DFT results

RPBE on rescaled r2SCAN geometries run on WSi₂ (tungsten disilicide) in I4/mmm, isolated [110] wire in vacuum, 1.26 nm in diameter,, 42-atom W₁₄Si₂₈ repeat unit (remark: not checked against measurements) finished: E − E_bulk per atom at 0 K = 0.604 eV atom⁻¹, energy relative to bulk, normalised to the nominal surface area (T = 0 K) = 2.22 J/m^2
RPBE on rescaled r2SCAN geometries run on CoSi₂ (cobalt disilicide) in Fm3̄m, substrate-free layer, 3.99 nm thick, parallel to the (111) plane, 39-atomic-layer slab, Si-terminated on both sides, unrelaxed spacing of 0.77 Å to the subsurface Co layer (remark: not checked against measurements) finished: E − E_bulk per atom at 0 K = 0.053 eV atom⁻¹, energy relative to bulk, normalised to the nominal surface area (T = 0 K) = 1.33 J/m^2
RPBE on rescaled r2SCAN geometries run on Au in Fm-3m, free-standing 1.31 nm diameter [111] nanowire, 55 atoms per repeat (remark: not checked against measurements) finished: E − E_bulk per atom at 0 K = 0.232 eV atom⁻¹, energy relative to bulk, normalised to the nominal surface area (T = 0 K) = 0.67 J/m^2
r2SCAN meta-GGA run on AlIr in Pm3̄m, substrate-free layer, 3.03 nm thick, parallel to the (111) plane, 35 atomic planes thick, aluminum outermost on each side (remark: not checked against measurements) finished: energy per atom relative to the bulk crystal at 0 K (excess atoms referenced to Al metal) = 0.076 eV atom⁻¹, surface energy per nominal area at 0 K (excess atoms referenced to Al metal) = 1.36 J/m^2
PBEsol on rescaled r2SCAN geometries run on TiN in Fm-3m, free-standing 4.02 nm thick (100) film, 19 atomic layers (remark: not checked against measurements) finished: E − E_bulk per atom at 0 K = 0.043 eV atom⁻¹, energy relative to bulk, normalised to the nominal surface area (T = 0 K) = 1.48 J/m^2
RPBE on rescaled r2SCAN geometries run on Mo (molybdenum) in Im3̄m, substrate-free layer, 1.82 nm thick, parallel to the (111) plane, 20 monolayers (remark: not checked against measurements) finished: E − E_bulk per atom at 0 K = 0.305 eV atom⁻¹, energy relative to bulk, normalised to the nominal surface area (T = 0 K) = 2.80 J/m^2
RPBE on rescaled r2SCAN geometries run on Al (aluminum) in Fm3̄m, isolated [100] wire in vacuum, 0.55 nm in diameter,, 6 atoms/cell (remark: not checked against measurements; partly reconstructed from the ideal cut) finished: E − E_bulk per atom at 0 K = 0.745 eV atom⁻¹, energy relative to bulk, normalised to the nominal surface area (T = 0 K) = 1.00 J/m^2
r2SCAN on rescaled PBEsol geometries run on Pt (platinum) in Fm3̄m, isolated [100] wire in vacuum, 0.63 nm in diameter,, 8 atoms/cell (remark: not checked against measurements) finished: E − E_bulk per atom at 0 K = 1.430 eV atom⁻¹, energy relative to bulk, normalised to the nominal surface area (T = 0 K) = 2.35 J/m^2
PBEsol on rescaled r2SCAN geometries run on Nb (niobium) in Im3̄m, substrate-free layer, 2.99 nm thick, parallel to the (100) plane, 18 monolayers (remark: not checked against measurements) finished: E − E_bulk per atom at 0 K = 0.193 eV atom⁻¹, energy relative to bulk, normalised to the nominal surface area (T = 0 K) = 2.58 J/m^2
PBEsol on rescaled r2SCAN geometries run on RhAl (rhodium aluminide) in Pm3̄m, substrate-free layer, 0.45 nm thick, parallel to the (100) plane, 3 atomic planes thick, aluminum outermost on each side (remark: not checked against measurements; the relaxation wasn't fully converged) finished: energy per atom relative to the bulk crystal at 0 K (excess atoms referenced to Al metal) = 0.608 eV atom⁻¹, surface energy per nominal area at 0 K (excess atoms referenced to Al metal) = 1.65 J/m^2
r2SCAN meta-GGA run on Ir in Fm-3m, free-standing 0.43 nm diameter [100] nanowire, 4 atoms per repeat (remark: not checked against measurements; magnetic here, unlike the bulk, perhaps spuriously) finished: E − E_bulk per atom at 0 K = 2.821 eV atom⁻¹, energy relative to bulk, normalised to the nominal surface area (T = 0 K) = 3.44 J/m^2
DFT (PBEsol) run on CoAl (cobalt aluminide) in Pm3̄m, substrate-free layer, 2.99 nm thick, parallel to the (110) plane, 15 monolayers (remark: not checked against measurements) finished: E − E_bulk per atom at 0 K = 0.113 eV atom⁻¹, energy relative to bulk, normalised to the nominal surface area (T = 0 K) = 2.40 J/m^2
RPBE on rescaled r2SCAN geometries run on IrSi (iridium monosilicide) in Pnma, isolated [010] wire in vacuum, 0.74 nm in diameter,, 10-atom Ir₅Si₅ repeat unit (remark: not checked against measurements) finished: E − E_bulk per atom at 0 K = 1.050 eV atom⁻¹, energy relative to bulk, normalised to the nominal surface area (T = 0 K) = 2.17 J/m^2
PBEsol on rescaled r2SCAN geometries run on Cu (copper) in Fm3̄m, isolated [110] wire in vacuum, 1.15 nm in diameter,, 23 atoms/cell (remark: not checked against measurements) finished: E − E_bulk per atom at 0 K = 0.451 eV atom⁻¹, energy relative to bulk, normalised to the nominal surface area (T = 0 K) = 1.83 J/m^2
PBEsol on rescaled r2SCAN geometries run on MoP (molybdenum phosphide) in P6̄m2, isolated [21̄1̄0] wire in vacuum, 0.48 nm in diameter,, 4-atom Mo₂P₂ repeat unit (remark: not checked against measurements) finished: E − E_bulk per atom at 0 K = 1.849 eV atom⁻¹, energy relative to bulk, normalised to the nominal surface area (T = 0 K) = 2.48 J/m^2
r2SCAN meta-GGA run on NiSi₂ (nickel disilicide) in Fm3̄m, isolated [110] wire in vacuum, 1.02 nm in diameter,, 24-atom Ni₈Si₁₆ repeat unit (remark: not checked against measurements) finished: E − E_bulk per atom at 0 K = 0.489 eV atom⁻¹, energy relative to bulk, normalised to the nominal surface area (T = 0 K) = 1.54 J/m^2
RPBE on rescaled r2SCAN geometries run on TiSi (titanium monosilicide) in Pnma, substrate-free layer, 0.54 nm thick, parallel to the (010) plane, 3 monolayers (remark: not checked against measurements) finished: E − E_bulk per atom at 0 K = 0.592 eV atom⁻¹, energy relative to bulk, normalised to the nominal surface area (T = 0 K) = 1.72 J/m^2
r2SCAN meta-GGA run on NbP in I41md, free-standing 0.78 nm diameter [110] nanowire, 14 atoms per repeat, as Nb7P7 (remark: not checked against measurements; magnetic here, unlike the bulk, perhaps spuriously) finished: E − E_bulk per atom at 0 K = 1.128 eV atom⁻¹, energy relative to bulk, normalised to the nominal surface area (T = 0 K) = 2.18 J/m^2
RPBE on rescaled r2SCAN geometries run on NbAs (niobium arsenide) in I4₁md, substrate-free layer, 0.69 nm thick, parallel to the (100) plane, 4 monolayers (remark: not checked against measurements) finished: E − E_bulk per atom at 0 K = 0.631 eV atom⁻¹, energy relative to bulk, normalised to the nominal surface area (T = 0 K) = 1.95 J/m^2
r2SCAN meta-GGA run on TiSi2 in Cmcm, free-standing 0.55 nm diameter [100] nanowire, 6 atoms per repeat, as Ti2Si4 (remark: not checked against measurements; magnetic here, unlike the bulk, perhaps spuriously) finished: E − E_bulk per atom at 0 K = 1.410 eV atom⁻¹, energy relative to bulk, normalised to the nominal surface area (T = 0 K) = 2.21 J/m^2
r2SCAN meta-GGA run on Mo₃Si (trimolybdenum silicide) in Pm3̄n, substrate-free layer, 0.78 nm thick, parallel to the (110) plane, 9 atomic planes thick, silicon outermost on each side (remark: not checked against measurements) finished: energy ΔE above the bulk crystal at T = 0 K with diamond-phase Si as the reservoir for atoms in excess of stoichiometry = 0.395 eV atom⁻¹, surface energy per nominal area at 0 K (excess atoms referenced to diamond-cubic Si) = 1.68 J/m^2
r2SCAN meta-GGA run on Rh (rhodium) in Fm3̄m, isolated [100] wire in vacuum, 0.98 nm in diameter,, 21 atoms/cell (remark: not checked against measurements; magnetic here, unlike the bulk, perhaps spuriously) finished: E − E_bulk per atom at 0 K = 0.984 eV atom⁻¹, energy relative to bulk, normalised to the nominal surface area (T = 0 K) = 2.82 J/m^2
PBEsol on rescaled r2SCAN geometries run on TaN in P-6m2, free-standing 1.07 nm diameter [0001] nanowire, 24 atoms per repeat, as Ta12N12 (remark: not checked against measurements) finished: E − E_bulk per atom at 0 K = 0.724 eV atom⁻¹, energy relative to bulk, normalised to the nominal surface area (T = 0 K) = 2.90 J/m^2
r2SCAN meta-GGA run on Ru2Si in Pnma, free-standing 0.62 nm thick (001) film, 10 atomic layers, both faces Si-terminated and cut 0.24 Å above the next Ru layer (remark: not checked against measurements) finished: energy ΔE above the bulk crystal at T = 0 K with diamond-phase Si as the reservoir for atoms in excess of stoichiometry = 0.501 eV atom⁻¹, surface energy per nominal area at 0 K (excess atoms referenced to diamond-cubic Si) = 1.90 J/m^2
RPBE on rescaled r2SCAN geometries run on RuSi (ruthenium monosilicide) in Pm3̄m, isolated [111] wire in vacuum, 0.56 nm in diameter,, 10-atom Ru₅Si₅ repeat unit (remark: not checked against measurements) finished: E − E_bulk per atom at 0 K = 1.126 eV atom⁻¹, energy relative to bulk, normalised to the nominal surface area (T = 0 K) = 1.99 J/m^2
r2SCAN meta-GGA run on NiSi in Pnma, free-standing 1.67 nm thick (001) film, 24 atomic layers, both faces Si-terminated and cut 0.59 Å above the next Ni layer (remark: not checked against measurements) finished: E − E_bulk per atom at 0 K = 0.182 eV atom⁻¹, energy relative to bulk, normalised to the nominal surface area (T = 0 K) = 2.05 J/m^2
RPBE on rescaled r2SCAN geometries run on Al₃Sc (scandium trialuminide) in Pm3̄m, isolated [110] wire in vacuum, 0.47 nm in diameter,, 6-atom Al₄Sc₂ repeat unit (remark: not checked against measurements) finished: energy per atom relative to the bulk crystal at 0 K (excess atoms referenced to Sc metal) = 1.248 eV atom⁻¹, surface energy per nominal area at 0 K (excess atoms referenced to Sc metal) = 1.36 J/m^2
PBEsol on rescaled r2SCAN geometries run on ZrN (zirconium nitride) in Fm3̄m, substrate-free layer, 1.72 nm thick, parallel to the (111) plane, 13 atomic planes thick, zirconium outermost on each side (remark: not checked against measurements) finished: energy per atom relative to the bulk crystal at 0 K (excess atoms referenced to Zr metal) = 0.165 eV atom⁻¹, surface energy per nominal area at 0 K (excess atoms referenced to Zr metal) = 1.92 J/m^2
PBEsol on rescaled r2SCAN geometries run on TaAs (tantalum arsenide) in I4₁md, substrate-free layer, 0.59 nm thick, parallel to the (001) plane, 4 atomic layers thick, inequivalent surfaces, Ta termination on top (remark: not checked against measurements) finished: E − E_bulk per atom at 0 K = 0.889 eV atom⁻¹, energy relative to bulk, normalised to the nominal surface area (T = 0 K) = 2.43 J/m^2
RPBE on rescaled r2SCAN geometries run on Ag (silver) in Fm3̄m, substrate-free layer, 0.47 nm thick, parallel to the (111) plane, 2 monolayers (remark: not checked against measurements) finished: E − E_bulk per atom at 0 K = 0.258 eV atom⁻¹, energy relative to bulk, normalised to the nominal surface area (T = 0 K) = 0.54 J/m^2
PBEsol on rescaled r2SCAN geometries run on CuAl₂ (copper dialuminide) in I4/mcm, substrate-free layer, 0.37 nm thick, parallel to the (101) plane, 6-atomic-layer slab, Al-terminated on both sides, unrelaxed spacing of 0.34 Å to the subsurface Cu layer (remark: not checked against measurements) finished: E − E_bulk per atom at 0 K = 0.649 eV atom⁻¹, energy relative to bulk, normalised to the nominal surface area (T = 0 K) = 1.35 J/m^2
r2SCAN meta-GGA run on CoSi (cobalt monosilicide) in P2₁3, isolated [110] wire in vacuum, 0.81 nm in diameter,, 30-atom Co₁₅Si₁₅ repeat unit (remark: not checked against measurements; magnetic here, unlike the bulk, perhaps spuriously) finished: E − E_bulk per atom at 0 K = 0.795 eV atom⁻¹, energy relative to bulk, normalised to the nominal surface area (T = 0 K) = 2.43 J/m^2